{"formula": "elemental iron", "sg": "Im3̄m", "case": "Cl in an interstitial position (Clᵢ), ferromagnetic phase, Cl at its ground-state site, 6 Fe in its first shell", "xc": "RPBE", "Bader charge of Cl [e]": -0.85, "Bader volume of Cl [Å³]": 12.4, "magnetic moment of Cl [μB]": 0.00, "change in total magnetic moment from the perfect crystal [μB]": -0.1}
{"formula": "clean NiSi(010) (Pnma setting, b the shortest axis)", "case": "Cl atom (bonded to Ga, and to Ni of the surface) of intact adsorbed GaCl3, at a coverage of 0.89/nm²", "xc": "r2SCAN on r2SCAN+rVV10 geometries", "remark": "the thin slab distorts; the surface is metastable, as it has a lower form; partly dissociated, with a bond stretched by over 18%; at best metastable, as a reacted form is lower", "Bader charge of Cl (ground state) [e]": -0.57, "Bader charge of Cl (with the core hole, counting its charge) [e]": -0.01, "adsorbate's gain of Bader electrons with the core hole (which overstates the charge transfer)": 0.60}